crystal, symmetry, case, method, remark, result
tetragonal MnGaGe, "P4/nmm, No. 129", -, PBEsol+DMFT, -, largest lasting moment of a d shell in the paramagnet 2.416 μB; largest instantaneous moment of a d shell 2.905 μB
tetragonal SrCuO2, "P4/mmm, No. 123", at the lattice parameters of SrAgO2, PBEsol+DMFT, -, largest lasting moment of a d shell in the paramagnet 0.040 μB; largest instantaneous moment of a d shell 0.541 μB; mass enhancement of the quasiparticles 1.040
cubic CoPt3, "Pm-3m, No. 221", biaxially strained by -1.5% in the (001) plane, PBEsol+DMFT, -, largest lasting moment of a d shell in the paramagnet 1.711 μB; largest instantaneous moment of a d shell 1.958 μB; mass enhancement of the quasiparticles 3.526
monoclinic La2CrMoO8, "C2, No. 5", "uniaxially strained by +3% along [001], zero transverse strain", PBEsol+DMFT, -, largest lasting moment of a d shell in the paramagnet 1.848 μB; largest instantaneous moment of a d shell 2.241 μB
tetragonal Mn5CoPt2, "I4/mmm, No. 139", -, PBEsol+DMFT, -, largest lasting moment of a d shell in the paramagnet 2.480 μB; largest instantaneous moment of a d shell 2.995 μB
cubic MnNi3S4, "P-43m, No. 215", biaxially strained by -1.5% in the (110) plane, PBEsol+DMFT, -, largest lasting moment of a d shell in the paramagnet 0.158 μB; largest instantaneous moment of a d shell 1.980 μB; mass enhancement of the quasiparticles 1.343
trigonal TaWMo2N4, "P-3m1, No. 164", external pressure of 6 GPa, PBEsol+DMFT, -, largest lasting moment of a d shell in the paramagnet 0.075 μB; largest instantaneous moment of a d shell 1.673 μB; mass enhancement of the quasiparticles 1.048
trigonal Hf3VP4, "P3m1, No. 156", at the lattice parameters of Hf3TiP4, PBEsol+DMFT, -, largest lasting moment of a d shell in the paramagnet 1.145 μB; largest instantaneous moment of a d shell 2.164 μB; mass enhancement of the quasiparticles 1.889
tetragonal FeNi5Ga2, "I4/mmm, No. 139", -, PBEsol+DMFT, -, largest lasting moment of a d shell in the paramagnet 2.294 μB; largest instantaneous moment of a d shell 2.565 μB
rhombohedral titanium disulfide (TiS2), "R3m, No. 160", -, PBEsol+DMFT, -, largest lasting moment of a d shell in the paramagnet 0.035 μB; largest instantaneous moment of a d shell 1.454 μB
orthorhombic chromium tetraboride (CrB4), "Immm, No. 71", -, PBEsol+DMFT, -, largest lasting moment of a d shell in the paramagnet 0.040 μB; largest instantaneous moment of a d shell 1.779 μB; mass enhancement of the quasiparticles 1.109
tetragonal ZrTiPd, "P4/nmm, No. 129", biaxially strained by -1.6% in the (001) plane, PBEsol+DMFT, -, largest lasting moment of a d shell in the paramagnet 0.142 μB; largest instantaneous moment of a d shell 1.662 μB; mass enhancement of the quasiparticles 1.078
tetragonal Ti2Mo2C3, "I4/mmm, No. 139", -, PBEsol+DMFT, -, largest lasting moment of a d shell in the paramagnet 0.122 μB; largest instantaneous moment of a d shell 1.718 μB; mass enhancement of the quasiparticles 1.122
tetragonal Ru3Zn, "P4/mmm, No. 123", at the lattice parameters of Co3Zn, PBEsol+DMFT, -, largest lasting moment of a d shell in the paramagnet 0.132 μB; largest instantaneous moment of a d shell 1.551 μB; mass enhancement of the quasiparticles 1.189
tetragonal Co4PdPt3, "I4/mmm, No. 139", -, PBEsol+DMFT, -, largest lasting moment of a d shell in the paramagnet 1.546 μB; largest instantaneous moment of a d shell 1.892 μB; mass enhancement of the quasiparticles 4.006
rhombohedral TiTa4, "R-3m, No. 166", biaxially strained by -3.6% in the (0001) plane, PBEsol+DMFT, -, largest lasting moment of a d shell in the paramagnet 0.291 μB; largest instantaneous moment of a d shell 1.624 μB; mass enhancement of the quasiparticles 1.077
tetragonal Ag3CoAl4, "P4/mmm, No. 123", -, PBEsol+DMFT, -, largest lasting moment of a d shell in the paramagnet 0.330 μB; largest instantaneous moment of a d shell 1.330 μB; mass enhancement of the quasiparticles 1.288
tetragonal Mn2InSn, "P4/mmm, No. 123", -, PBEsol+DMFT, not the ground state, largest lasting moment of a d shell in the paramagnet 3.066 μB; largest instantaneous moment of a d shell 3.306 μB
rhombohedral CoNi2Cu, "R-3m, No. 166", -, PBEsol+DMFT, -, largest lasting moment of a d shell in the paramagnet 1.030 μB; largest instantaneous moment of a d shell 1.682 μB; mass enhancement of the quasiparticles 2.397
tetragonal ScFeIn, "I4mm, No. 107", -, PBEsol+DMFT, -, largest lasting moment of a d shell in the paramagnet 0.818 μB; largest instantaneous moment of a d shell 1.910 μB; mass enhancement of the quasiparticles 2.377
Mn3Si4, I4/mmm, -, PBEsol+DMFT, -, largest lasting moment of a d shell in the paramagnet 0.426 μB; largest instantaneous moment of a d shell 1.832 μB; mass enhancement of the quasiparticles 1.365
trigonal NiCuSb2, "P-3m1, No. 164", biaxially strained by +1% in the (11-20) plane, PBEsol+DMFT, -, largest lasting moment of a d shell in the paramagnet 0.052 μB; largest instantaneous moment of a d shell 0.960 μB; mass enhancement of the quasiparticles 1.097
V2Pb, I4/mmm, -, PBEsol+DMFT, -, largest lasting moment of a d shell in the paramagnet 0.268 μB; largest instantaneous moment of a d shell 1.967 μB; mass enhancement of the quasiparticles 1.395
trigonal TiPt2O6, "P-31m, No. 162", at the lattice parameters of HfPt2O6, PBEsol+DMFT, -, largest lasting moment of a d shell in the paramagnet 0.028 μB; largest instantaneous moment of a d shell 1.137 μB
orthorhombic TaNbGe, "Fmmm, No. 69", uniaxially strained by -2% along [001], PBEsol+DMFT, -, largest lasting moment of a d shell in the paramagnet 0.048 μB; largest instantaneous moment of a d shell 1.729 μB; mass enhancement of the quasiparticles 1.052
tetragonal Nb4N5, "I4/m, No. 87", uniaxially strained by -0.75% along [100], PBEsol+DMFT, -, largest lasting moment of a d shell in the paramagnet 0.038 μB; largest instantaneous moment of a d shell 1.552 μB; mass enhancement of the quasiparticles 1.068
tetragonal NiIn2, "I4/mcm, No. 140", -, PBEsol+DMFT, -, largest lasting moment of a d shell in the paramagnet 0.036 μB; largest instantaneous moment of a d shell 0.955 μB; mass enhancement of the quasiparticles 1.158
monoclinic Ti4SiO, "P2/m, No. 10", -, PBEsol+DMFT, -, largest lasting moment of a d shell in the paramagnet 0.242 μB; largest instantaneous moment of a d shell 1.663 μB; mass enhancement of the quasiparticles 1.249
TiNbP2, P-3m1, -, PBEsol+DMFT, -, largest lasting moment of a d shell in the paramagnet 0.224 μB; largest instantaneous moment of a d shell 1.737 μB; mass enhancement of the quasiparticles 1.205
orthorhombic ScTiNO2, "I212121, No. 24", -, PBEsol+DMFT, -, largest lasting moment of a d shell in the paramagnet 0.000 μB; largest instantaneous moment of a d shell 1.248 μB
tetragonal SrNiSi, "P4/nmm, No. 129", -, PBEsol+DMFT, -, largest lasting moment of a d shell in the paramagnet 0.051 μB; largest instantaneous moment of a d shell 0.968 μB; mass enhancement of the quasiparticles 1.109
orthorhombic iron metagermanate (FeGeO3), "Pmma, No. 51", at the lattice parameters of CuGeO3, PBEsol+DMFT, -, largest lasting moment of a d shell in the paramagnet 3.842 μB; largest instantaneous moment of a d shell 3.863 μB